Computed values

In2AlPAs2 [Cm] by LDA -> volume 24.8 Å³ per atom
InAlO3 [R3] by MACE-MPA-0+D3(BJ) (machine-learned potential) -> volume 10.9 Å³ per atom